Simulation summary

SnSb3 in Pmm2
functional: r2SCAN+rVV10
permittivity at 633 nm (ε1): -28
permittivity at 633 nm (ε2): 32

tetragonal CaRhSn in P4/nmm, no. 129
functional: r2SCAN meta-GGA
permittivity at 633 nm (ε1): -0.73
permittivity at 633 nm (ε2): 17

Ti3NiRu2 in P4/mmm
functional: r2SCAN meta-GGA
permittivity at 633 nm (ε1): 13
permittivity at 633 nm (ε2): 28

Rh4CuGa3 in Pmmm
functional: r2SCAN meta-GGA
permittivity at 633 nm (ε1): 0.43
permittivity at 633 nm (ε2): 21

YRh2Ga3 in P6/mmm
functional: r2SCAN meta-GGA
permittivity at 633 nm (ε1): -1.1
permittivity at 633 nm (ε2): 8.5

tetragonal Mg₂NiGa₈ in P4/mmm, no. 123
functional: r2SCAN meta-GGA
permittivity at 633 nm (ε1): -32
permittivity at 633 nm (ε2): 30

tetragonal Rh₃Pd in P4/mmm, no. 123
functional: r2SCAN meta-GGA
permittivity at 633 nm (ε1): -34
permittivity at 633 nm (ε2): 28

monoclinic LaSc₅Sb₆ in C2/m, no. 12
functional: r2SCAN+rVV10
permittivity at 633 nm (ε1): 8.1
permittivity at 633 nm (ε2): 15